α-cristobalite SiO2(101) with 4.9 single silanols per nm², reaction Ge-O-H* + InMe3 → Ge-O-InMe2* + CH4 (next cycle's ligand exchange; following O-H* + GeCl4 → O-GeCl3* + HCl and then O-GeCl3* + H2O → O-GeCl2(OH)* + HCl and then O-GeCl2(OH)* + H2O → O-GeCl(OH)2* + HCl and then O-GeCl(OH)2* + H2O → O-Ge(OH)3* + HCl; the grafted Ge is bonded to one O of the surface), 1.63 nm² cell by r2SCAN+rVV10 => position of the slab's highest filled level on the vacuum scale prior to the reaction step -8.07 eV, E_LUMO of the slab vs. vacuum (before the step) -1.61 eV, out-of-plane dipole moment change per cell from the starting surface to the transition state (outward positive) 0.04 e Å
(110) surface of germanium with every outermost atom terminated by a single hydrogen atom, etch step (*Ge)(*GeH)2GeH + H(g) → Ge-H-Ge, with the radical bridging the two atoms whose bond has parted (H• breaking the Ge-Ge chain bond), 1.36 nm² surface cell by r2SCAN+rVV10 (remark: its k-points omit Γ, so the gap may be too wide) => vacuum-referenced highest occupied eigenvalue of the slab prior to the step -4.97 eV, energy of the lowest unoccupied state of the initial slab, referenced to vacuum -2.84 eV, highest occupied energy level of the slab relative to vacuum after the reaction step and removal of any gaseous product -4.22 eV, E_LUMO − E_vac of the slab (after the step, any gaseous product desorbed) -3.50 eV
β-Si3N4(0001) with NH2 at 6.0 × 10¹⁴ cm⁻² and NH at 6.0 × 10¹⁴ cm⁻², reaction Si-N-H* + Ti(NMe2)4 → Si-N-Ti(NMe2)3* + HNMe2 (next cycle's ligand exchange; following N-H* + SiCl4 → N-SiCl3* + HCl and then N-SiCl3* + NH3 → N-SiCl2(NH2)* + HCl and then N-SiCl2(NH2)* + NH3 → N-SiCl(NH2)2* + HCl and then N-SiCl(NH2)2* + NH3 → N-Si(NH2)3* + HCl; the grafted Si is bonded to one NH of the surface), 1.50 nm² supercell by r2SCAN+rVV10 => position of the slab's highest filled level on the vacuum scale prior to the reaction step -4.33 eV, E_LUMO of the slab vs. vacuum (before the step) -0.68 eV, out-of-plane dipole moment change per cell from the starting surface to the transition state (outward positive) -0.24 e Å
OH-covered a-HfO2 with 6.7 OH sites per nm², reaction O-AlMeCl* + H2O → O-AlCl(OH)* + CH4 (co-reactant's ligand exchange; following O-H* + AlMe2Cl → O-AlMeCl* + CH4; the grafted Al is bonded to one O and one OH of the surface), 1.19 nm² supercell by r2SCAN+rVV10 (remark: one patch of a glass that a learned potential made) => position of the slab's highest filled level on the vacuum scale prior to the reaction step -6.36 eV, E_LUMO of the slab vs. vacuum (before the step) -2.12 eV, out-of-plane dipole moment change per cell from the starting surface to the transition state (outward positive) 0.44 e Å
(110) surface of silicon with every outermost atom terminated by a single hydrogen atom, etch step (*Si)SiH3 + *Si-H → *Si-*Si + SiH4(g) (SiH4 leaving, with a neighbour's H; once the site has reacted with 2 H2), 1.25 nm² surface cell by r2SCAN+rVV10 (remark: its k-points omit Γ, so the gap may be too wide; may include the relief of strain in an etched pit) => highest occupied energy level of the slab relative to vacuum after the reaction step and removal of any gaseous product -5.33 eV, E_LUMO − E_vac of the slab (after the step, any gaseous product desorbed) -3.47 eV
hydrogen-passivated Si0.5Ge0.5(100)-2×1 surface with a single H bonded to every dimer atom, etch step (*Ge)(*Si)(*SiH)GeH + H(g) → (*Ge)(*SiH)GeH2 + *Si• (H• breaking the Ge-Si back bond, from the Ge side), at a site with one Ge that starts bonded to H at 1.54, Si at 2.40, Si at 2.46 and Ge at 2.44 Å, whose 2.40 Å bond breaks, 1.22 nm² cell by r2SCAN+rVV10 (remark: its k-points omit Γ, so the gap may be too wide; one random arrangement of the alloy) => vacuum-referenced highest occupied eigenvalue of the slab prior to the step -5.06 eV, energy of the lowest unoccupied state of the initial slab, referenced to vacuum -3.38 eV